Simulation summary

Formula & Symmetry & Theory & Result \\
\hline
CoMnFeO₄ & P4₁22 & HSE06 & sizes of the largest moments within atomic spheres (Fe) 4.01 μB; sizes of the largest moments within atomic spheres (Mn) 3.35 μB; sizes of the largest moments within atomic spheres (Co) 2.48 μB; sizes of the largest moments within atomic spheres (O) 0.14 μB \\
Fr₂NbAtBr₅ & I4mm & HSE06 & sizes of the largest moments within atomic spheres (Nb) 0.70 μB \\
LiMgMoCl₆ & P3̄1c & HSE06 & sizes of the largest moments within atomic spheres (Mo) 2.12 μB \\
Ra₂CeTaO₆ & C2/m & HSE06 & sizes of the largest moments within atomic spheres (Ce) 0.93 μB \\
KLuNiO₃ & Cmcm & HSE06 & sizes of the largest moments within atomic spheres (Ni) 1.57 μB \\
TiNb₂Te₆ & C2/m & HSE06 & sizes of the largest moments within atomic spheres (Nb) 0.60 μB \\
Sr2Fe2(PO4)3F2 & P-1 & HSE06 & sizes of the largest moments within atomic spheres (Fe) 4.01 μB; sizes of the largest moments within atomic spheres (O) 0.14 μB \\
Mg₂TaVO₆ & R3 & HSE06 & sizes of the largest moments within atomic spheres (V) 1.53 μB \\
AgAu2F8 & C2 & HSE06 & sizes of the largest moments within atomic spheres (Ag) 0.63 μB \\
Ba3Fe2NbO9 & P-3m1 & HSE06 & sizes of the largest moments within atomic spheres (Fe) 3.87 μB \\
BaNbF₆ & C2/m & HSE06 & sizes of the largest moments within atomic spheres (Nb) 0.49 μB \\
KNaFeO₃ & C2/c & HSE06 & sizes of the largest moments within atomic spheres (Fe) 3.09 μB; sizes of the largest moments within atomic spheres (O) 0.20 μB \\
Sr₂CuPtO₆ & I4/m & HSE06 & sizes of the largest moments within atomic spheres (Cu) 0.86 μB; sizes of the largest moments within atomic spheres (Pt) 0.52 μB; sizes of the largest moments within atomic spheres (O) 0.25 μB \\
Ba₂IrN₂ & I4/mmm & HSE06 & sizes of the largest moments within atomic spheres (Ir) 0.29 μB \\
EuCoO₃ perovskite & - & HSE06 & sizes of the largest moments within atomic spheres (Eu) 5.90 μB \\
HgNiPuO₆ & C2/c & HSE06 & sizes of the largest moments within atomic spheres (Pu) 1.19 μB; sizes of the largest moments within atomic spheres (Ni) 0.92 μB; sizes of the largest moments within atomic spheres (O) 0.18 μB \\